First-principles data

N-doped 180° (100) domain wall (N on the O site) in the polar orthorhombic Pca2_1 phase of HfO₂, with the tetragonal pattern kept and the polar layers in register, charge -1, defect at (0.25, 0.75, 0.25) of the non-polar parent's cell, 3-fold O site, one defect per 51 Å² of wall / PBEsol on r²SCAN+rVV10 geometries (remark: not checked against measurements; uncorrected for its images' field, which can attract the wall) / absolute domain-to-domain energy difference of the defect: 0.003 eV
SiH₂F₂* → SiHF₂* + H* on Ni/Si-terminated NiSi(111) / rev-vdW-DF2 (remark: not checked against measurements) / ΔE_r (each adsorbed species calculated separately): -1.14 eV
HfO₂/Si(001) interface, Si atom (bonded to 1 O at 1.64 Å and 2 Si at 2.32 to 2.33 Å; 0.0 Å from the defect's centre; 0.6 Å into the Si from the interface) at a Si dangling bond (backed by two Si and one O) (charge 0; spin moment 1 μB; 0.6 Å into the Si from the interface) in a stack / HSE (remark: one small model of the interface) / IAO-derived net atomic charge q(Si) in the ground state: 0.52 e
single Rh atom on free-standing 1L 1H-MoS₂ with one S vacancy in the upper face at ε = +4% (biaxial tension) / RPBE on r²SCAN+rVV10 geometries (remark: not checked against measurements) / permeation barrier through the sheet from the upper side, relative to the adsorption site where the atom lands: 2.87 eV / E_b(bottom→top) through the sheet, referenced to the landing site: 1.16 eV
2×1-reconstructed clean Ge(001) surface at +1.5% biaxial in-plane strain, reaction BH3(g) → BH2* + H* (dissociative adsorption) at the two atoms of one dimer (bare Ge and bare Ge), 2.64 nm² cell / RPBE//r²SCAN+rVV10 (remark: not checked against measurements; other bonds change too) / ΔE_rxn from the separated reactants to the product: -0.90 eV
CH₂NCH* → CH₂NC* + H* step on the Ni-terminated δ-Ni₂Si(100) slab (axes b < a < c) / harmonic transition-state theory on optB88-vdW//rev-vdW-DF2 (remark: the same calculation in rev-vdW-DF2 missed its lab check on barriers) / log10(k_f/s⁻¹) at 200 °C: 2.7 / log10(k_f/s⁻¹) at 300 °C: 4.4 / log10(k_f/s⁻¹) at 400 °C: 5.6 / log10 k_b (s⁻¹ per site, unit coverages) at 300 °C: 4.9
V_O + 2 F near the a-SiO₂/a-InGaZnO₄ interface, 5.6 Å into the amorphous SiO2 from interface 1 / HSE (remark: one site in one model; the defect moves or rebonds away from this site) / spin-only total magnetic moment of the supercell, charge state +2: 0.00 μ_B
one Fe atom on suspended single-layer 1H-WSe₂ with a vacancy cluster of one W plus three nearest-neighbour Se atoms, cut from the top face / HSE06+rVV10 on r²SCAN+rVV10 geometries (remark: the same calculation in r2SCAN+rVV10 missed its lab check) / binding energy at the global-minimum site with respect to the free atom, positive if bound: 4.31 eV / energy at the most stable site relative to an adatom on the pristine sheet: -3.96 eV
non-crystalline SiCN hydrogenated to 21 at.% H (cell formula Si₄₆N₃₂C₂₆H₂₈), one H2 molecule, at one cell's bottleneck, in a ring of 6 Si, 3 C and 3 N atoms, centred 1.46 Å from the nearest atom of the undisturbed glass, closest contact H to H 1.81 Å / rev-vdW-DF2 on r²SCAN+rVV10 geometries (remark: not checked against measurements; the glass is a bond-switching model; for the intact gas, which may also react with the glass) / E_a for permeation (highest transition state on the easiest route through the glass vs. the free gas): 1.52 eV / diffusion energy barrier ΔE_diff (top of the easiest pathway through the glass, with the lowest-energy site as zero): 1.62 eV
SiO₂ (amorphous, free surface OH: 1.4 nm⁻²), etch step (*O)3Si(OH) + HF(g) + HF(g) → (*O)3SiF + HF(g) + H2O(g) (HF replacing OH, with a second HF as the proton's relay), at the Si that starts bonded to O at 1.62, O at 1.64, O at 1.64 and O at 1.66 Å, whose 1.62 Å bond breaks, 1.45 nm² cell / r²SCAN+rVV10 (remark: one patch of a glass that a learned potential made; one site of one small amorphous model; other bonds change too; the surface is metastable, as it has a lower form) / length of the newly formed Si–F bond in the product: 1.58 Å
Pt(CH₃)(CO)₂* → Pt(CO)₂* + CH₃* on Si-terminated PtSi(011) (lattice parameters b < a < c) / RPBE//rev-vdW-DF2 / reaction barrier measured from the adsorbed reactant: 0.19 eV
Al (Fm3̄m, #225), H-O interstitial pair, 108-site supercell, 2.22 Å apart, sharing 2 host neighbours, H beside 4 Al, O beside 4 Al / RPBE on rescaled r²SCAN geometries (remark: not checked against measurements; takes r2SCAN's k-mesh correction, which is too large for this functional) / binding energy of the complex (positive if association is favoured): 0.108 eV
isolated slab with 8 metal-atom layers built from bulk ferroelectric Pca21 Hf₀.₅Zr₀.₅O₂ in the (011) orientation, polar axis c, Hf and Zr in alternate planes, with 3 NH3 taken up on each face per 37 Å² cell / r²SCAN+rVV10 (remark: not checked against measurements) / average bond length in cation layer 1 from the positive polar surface: 2.117 Å / average bond length in cation layer 2 from the positive polar surface: 2.150 Å / average bond length in cation layer 3 from the positive polar surface: 2.118 Å / average bond length in cation layer 4 from the positive polar surface: 2.128 Å / average bond length in cation layer 5 from the positive polar surface: 2.121 Å / average bond length in cation layer 6 from the positive polar surface: 2.129 Å
a free-standing (111) film of 2 cation layers cut from polar orthorhombic (Pca21) HfO2, polar axis c, with 1 × (OH⁻ added on the positive face and H⁺ added on the negative face) per 45 Å² cell / one-shot HSE06 on r²SCAN+rVV10 orbitals and geometries (remark: not checked against measurements; sensitive to the arrangement of H; the k-mesh can miss a band edge) / ionisation energy of the positively polarised face: 7.82 eV / ionization energy (IE) at the face with negative polarization charge: 7.05 eV / EA (positive polar face): 2.11 eV / electron affinity (negative polarization face): 1.33 eV / calculated bandgap energy (counting any surface states): 5.71 eV
pseudomorphic lead on a single layer of WSe₂, 3 monolayers / r²SCAN+rVV10 / work function (WF): 4.14 eV / minimum first-layer–substrate Se distance: 3.82 Å / q_Bader per atom (first layer): 0.06 e / abs(μ_spin) per atom (Hirshfeld, top layer): 0.00 μ_B
Si(100)-(2×1) slab with one OH at the same end of every dimer in a row and one H at the opposite end, surface Si atom (bonded to H and 2 Si, and to C of the adsorbate; 1.4 Å below the adsorbate-free surface's top heavy atom) beside reacted CO (inserted into a surface Si-Si bond), coverage 0.85 per nm² / r²SCAN on r²SCAN+rVV10 geometries (remark: other products may be lower) / Bader charge on Si in the ground state: 1.19 e / Bader charge of Si with the core hole (hole charge included): -0.10 e
amorphous In-Ga-Zn oxide (In:Ga:Zn = 2:1:2), Ga atom (bonded to 4 O at 1.80 to 1.88 Å), defect-free, quenched sample 4 / r²SCAN with semicore states (remark: such values missed their lab check; a learned potential made the glass) / C_Q(⁷¹Ga): -16.6 MHz
gaseous WH2F, name: fluorodihydridotungsten / ωB97M-V//ωB97X-D3(BJ) / ΔE for cation relaxation from the neutral equilibrium structure: -0.22 eV / ΔE_relax (anion, neutral geometry → anion geometry): -0.45 eV
the gas-phase dissociative ionization e⁻ + ZnCl(hfac) → ZnCl⁺ + hfac + 2 e⁻, hfac: hexafluoroacetylacetonato / r²SCAN-D4//ωB97X-D3(BJ) (remark: not checked against measurements) / thermochemical threshold E_th(0 K): 13.33 eV
pair of neutral P and Sb atoms in vacuum, lowest electronic state found, head-on collision, by centre-of-mass energy / scalar-relativistic Hartree-Fock (remark: not checked against measurements) / classical turning point at 1 eV: 1.917 Å / classical turning point at 3 eV: 1.802 Å / classical turning point at 10 eV: 1.610 Å / classical turning point at 30 eV: 1.374 Å / classical turning point at 100 eV: 1.064 Å / classical turning point at 300 eV: 0.810 Å
amorphous multicomponent oxide with In, Ga and Zn cations in a mole ratio of 5:1:3, O atom (bonded to 3 In and 1 Zn at 1.94 to 2.23 Å), defect-free, quenched sample 4 / r²SCAN with semicore states (remark: such values missed their lab check; a learned potential made the glass) / NQCC C_Q for ¹⁷O: -2.07 MHz
few-layer MoS₂ (4 layers, stacking order AbA CaC AbA BaB), sites lettered from the bottom, anions in capitals / rev-vdW-DF2 with spin-orbit coupling (remark: not checked against measurements) / calculated bandgap energy: 0.96 eV
low-density a-InGaZnO₄ (ρ = 4.75 g/cm³), O atom (bonded to 1 In and 2 Ga; 3.21 Å from the defect) at interstitial H (charge +1; as a hydroxyl; nearest metals In at 2.5 Å, In at 2.6 Å, In at 2.7 Å, Zn at 2.9 Å and Ga at 3.2 Å) / HSE06 on r²SCAN geometries (remark: such values missed their lab check; a learned potential made the glass) / NQCC C_Q for ¹⁷O: 5.42 MHz
WSi₂ (I4/mmm, #139), C11b structure, under a constant hydrostatic pressure of 8 GPa, in tension along [100], other stresses relaxed, stress and strain counted from the hydrostatic state / r²SCAN (remark: not checked against measurements; in r2SCAN an instability sets in before the peak) / ideal tensile strength (first maximum of the true stress): 44.1 GPa / engineering strain at the peak of the tensile stress–strain curve: 15 %
gas-phase reaction Sc(iPr-fmd)3 → Sc(iPr-fmd)2 + iPr-fmd, iPr-fmd: N,N'-diisopropylformamidinato / r²SCAN-D4//PBE0-D3(BJ) (remark: not checked against measurements) / BDE at 298 K: 449.7 kJ mol⁻¹
adlayer of dmap on Si-terminated NiSi2(111), 1.54 nm² cell, dmap: 1-dimethylamino-2-propoxide / RPBE//rev-vdW-DF2 (remark: not checked against measurements; the surface itself rearranges; a forced packing, past saturation) / average formation energy per adsorbate at a coverage of 5.2 nm⁻², relative to gas-phase CH₄, H₂O, NH₃ and H₂: 7.26 eV / average formation energy per adsorbate at a coverage of 5.9 nm⁻², relative to gas-phase CH₄, H₂O, NH₃ and H₂: 8.31 eV
gas-phase reaction InMe3 + HF → InMe2F + CH4 / r²SCAN-D4//PBE0-D3(BJ) (remark: not checked against measurements; the barrier from the reactants' complex may be much higher) / ΔH‡ (298 K), one step, relative to separated reactants: -19.7 kJ mol⁻¹
amorphous multicomponent oxide with In, Ga and Zn cations in a mole ratio of 1:3:2, O atom (bonded to 1 In and 2 Ga; 2.55 Å from the defect) at an O vacancy holding one H (charge -1; as H on metal; the missing O was bonded to 1 In, 1 Ga and 1 Zn; nearest metals Zn at 1.5 Å, Ga at 1.6 Å, In at 2.4 Å, Ga at 3.1 Å and Zn at 3.3 Å) / r²SCAN (remark: not checked against measurements; a learned potential made the glass; the structure isn't a minimum in HSE06; metals trap two of the electrons, and in HSE06 such forms are almost never as stable as charge +1; without the cell's charged background, about 0.2 eV higher per unit of positive charge; with the core hole its sign may differ) / initial-state ΔBE(O 1s) vs. the O mean in the defect-free film: 0.61 eV / O 1s binding energy shift in the initial-state approximation, relative to the same atom without the defect: 0.34 eV
amorphous Al₂O₃ with 7.2 OH/nm², reaction O-[C4H12NSi]* + MoOCl4 → O-MoCl4(O[C4H12NSi])* at a full inhibitor layer of bis(dimethylamino)dimethylsilane (bound by SiMe2(NMe2)2 + H* → SiC4H12N* + C2H7N; 1.8 per nm²), 1.11 nm² cell, gas at 10 Pa / transition-state theory on HSE06-D3(BJ)//r²SCAN+rVV10 (remark: not checked against measurements; from a constrained structure, not a true saddle; its electronic state is in doubt; one patch of a glass that a learned potential made; the slab has a lower form; with estimated vibrations) / log k (base 10, k in s⁻¹) for the surface reaction from the adsorbed state at 400 °C: 0.2
the gas-phase reaction MoH2Cp2 + cyclo[OSiH2OSiH2] → MoH(OSiH2OSiH3)Cp2, second reactant: a molecular model of a siloxane ring of two Si; surface modeled: silica / PBE0-D3(BJ)//ωB97X-D3(BJ) (remark: not checked against measurements) / enthalpic barrier at 298 K from infinitely separated reactants along the singlet reaction path: 144.3 kJ mol⁻¹
splitting of CH₂CNC* into co-products CH₂C* and CN* on the (0001) face of ruthenium / RPBE//rev-vdW-DF2 / reaction barrier measured from the adsorbed reactant: 0.43 eV
Ga dangling bond backed by two As atoms and one O atom near the Al₂O₃ interface with the cation-terminated (001) face of In₀.₅Ga₀.₅As, 0.5 Å into the In0.5Ga0.5As from interface 1, the upper cation-terminated (001) face of In0.5Ga0.5As against Al2O3, total charge +1, reaction: Ga-H + H in a bond of the channel → bare Ga + H2 / r²SCAN + transition-state theory with a kT/h prefactor (remark: one path at one site in one model; the bonds that change differ from those named; the products have a lower arrangement; not checked against measurements) / log10 k_r (s⁻¹, ZPE-corrected, T = 125 °C): -0.2 / log10 k_r (s⁻¹, ZPE-corrected, T = 400 °C): 5.4